First-principles data

Crystal & Case & Functional & Remark & Gibbs energy of the reactant complex relative to the separated reactants (25 °C) [kJ/mol] & Gibbs energy of the first transition state relative to the separated reactants (Ga-F forms, 25 °C) [kJ/mol] & Gibbs energy of the first intermediate relative to the separated reactants (with the bond whole and a new group other than water on the metal, 25 °C) [kJ/mol] & Gibbs energy of the second transition state relative to the separated reactants (2 H transfers, 25 °C) [kJ/mol] & Gibbs energy of the second intermediate relative to the separated reactants (with the bond whole and a new group other than water on the metal, 25 °C) [kJ/mol] & Gibbs energy of the third transition state relative to the separated reactants (Ga-O breaks, 25 °C) [kJ/mol] \\
\hline
F⁻-induced scission of the Ga–O bond of Ga(OH)$_2$(H$_2$O)-OSi(OH)$_3$ (a model cluster for Ga silicate) in water & 3 further explicit waters, etchant at 1 mol/L, a path on which the metal first binds the new group & r2SCAN-D4/SMD//B3LYP-D4 & this method missed its lab check; includes the metal's uptake of water; the metal may hold too few waters; forms with a further bridge, which can be much lower, were left out & -24.3 & -1.4 & -40.5 & 0.7 & -17.3 & -14.3 \\